DFT results

Q: What does DFT (r2SCAN) give for PuSi3 (space group Pm-3m, No. 221) (remark: not the ground state; doubtful)?
A: The bulk modulus K is 98 GPa.

Task: estimate the BEEF-vdW result for Br2Sn (space group P-3m1, No. 164).
Answer: bulk modulus K 12 GPa

Q: What does rVV10 give for CClN (space group R3m, No. 160)?
A: The bulk modulus K is 12 GPa.

Task: estimate the DFT-PBEsol result for BrCl2Rb3 (space group P-3m1, No. 164).
Answer: bulk modulus K 16 GPa

Q: What does EAM (force field) give for CoNi12Pt3 (space group P4/mmm, No. 123)?
A: The bulk modulus K is 202 GPa.

Task: estimate the PET-MAD-S 1.6 (machine-learned potential) result for GeSbSn (space group P-3m1, No. 164).
Answer: bulk modulus K 19 GPa

Task: estimate the MACE-MPA-0 (machine-learned potential) result for Sn3ZrO (space group Pm-3m).
Answer: bulk modulus K 139 GPa

Q: What does DFT (r2SCAN) give for As4Ca3Zn2 (space group C2/m, No. 12)?
A: The bulk modulus K is 57 GPa.

Q: What does DFT (r2SCAN) give for Mg5Sn3 (space group P4/mmm, No. 123)?
A: The bulk modulus K is 47 GPa.

Task: estimate the PET-OMat-S (machine-learned potential) result for GaIrO6Sr (space group P312, No. 149).
Answer: bulk modulus K 86 GPa

Q: What does PET-OMat-S (machine-learned potential) give for Co5Si4W (space group P4/mmm, No. 123)?
A: The bulk modulus K is 217 GPa.

Task: estimate the MACE-MPA-0 (machine-learned potential) result for Ca2SnMg2Se5 (space group I4mm).
Answer: bulk modulus K 49 GPa

Task: estimate the PET-OMat-S (machine-learned potential) result for PtNi3S6 (space group R-3) (R-3 order with 50% unlike pairs).
Answer: bulk modulus K 117 GPa

Task: estimate the DFT (r2SCAN) result for Al (space group R-3m, No. 166).
Answer: bulk modulus K 90 GPa
Experiment gives Al (Fm-3m) a bulk modulus of 72.2 GPa (300 K).

Q: What does DFT-PBEsol give for Mn8O (space group Fm-3m, No. 225) (remark: doubtful)?
A: The bulk modulus K is 230 GPa.

Task: estimate the DFT (r2SCAN) result for AlSb (space group Pa-3, No. 205).
Answer: bulk modulus K 55 GPa
In experiments on AlSb (F-43m), the bulk modulus is 58.17 GPa.